Simulation summary

- Hf2AgIn in P4mm, #99: PBEsol formation energy -0.14 eV per atom
- Ga in Cmce, -2.4% biaxial strain in the (001) plane: RPBE density of states within about 0.2 eV of the Fermi level 0.228 states/eV per atom, energy relative to the unstrained cell 6.135 meV/atom, mean in-plane stress, positive in tension -2.108 GPa
- CoPt2Ni in Pmmm, #47: PBE volume 13.4 Å³ per atom
- cupric oxide in P4_2/mmc, #131, (001)-plane biaxial strain: +3%: PBE density of states within about 0.2 eV of the Fermi level 0.544 states/eV per atom, mean Fermi velocity 3.060 10⁵ m/s, energy relative to the unstrained cell 8.633 meV/atom
- Zr3TiO8 in Amm2: LDA (remark: doubtful) mean electron effective mass 1.26 electron masses
- rhombohedral yttrium oxyfluoride in R-3m, #166, (0001)-plane biaxial strain: +1.2%: PBEsol lattice constant a 3.806 Å, lattice constant c 18.53 Å, density 5.311 g/cm³, mean distance to the nearest neighbour 2.284 Å, shortest distance from F to its first shell of neighbours 2.388 Å, longest distance from F to its first shell of neighbours 2.693 Å [experimental value: unstrained YOF (rhombohedral, R-3m): a = 3.826, c = 18.97 Å (hexagonal axes), density = 5.23 g/cm³ (powder, X-ray density, X-ray diffraction)]
- germanium monosulfide, freestanding sheet, in-plane uniaxial ε = +2.4%, ⊥ shortest lattice translation, other dimensions kept constant: LDA (remark: without LO-TO splitting) highest zone-center phonon frequency 336 cm⁻¹
- K5NaSe3 in P-62m, #189, under an applied pressure of 6 GPa: PET-MAD-S 1.6 (machine-learned potential) volume 27.3 Å³ per atom
- Ta3NbO10 in Pm, +1% uniaxial strain along [001]: PBE longest distance from O to its first shell of neighbours 2.231 Å, mean transverse strain -0.290 %
- Fe2InO4 in R-3m, #166, spin-polarized, FM: rSCAN volume 11.8 Å³ per atom
- InGaAl2O6 in P-3m1, #164: PBEsol mean electron effective mass 0.28 electron masses
- MgZnIn4O8 in F-43m, #216: MACE-MPA-0+D3(BJ) (machine-learned potential) longitudinal speed of sound in a polycrystal 5.814 km/s, transverse speed of sound in a polycrystal 2.972 km/s, elastic Debye temperature 422.5 K
- MgCdZnO3 in P3m1, -2% biaxial strain in the (0001) plane: HSE06@PBE computed band gap 2.75 eV
- CaAl2Si2-type BaMg2As2: PBE elastic constant C33 87.88 GPa, elastic constant C44 36.83 GPa, Poisson's ratio (Hill average) 0.206, longitudinal speed of sound in a polycrystal 4.692 km/s, transverse speed of sound in a polycrystal 2.855 km/s, elastic Debye temperature 311.0 K
- SrAgSeBr in P4/nmm, #129: PBEsol formation energy -1.24 eV per atom
- lithium iodide in P6_3mc, #186, (0001)-plane biaxial strain: -0.75%: PBEsol static dielectric constant 5.0 [experimental value: unstrained LiI (Fm-3m): static permittivity = 16.85]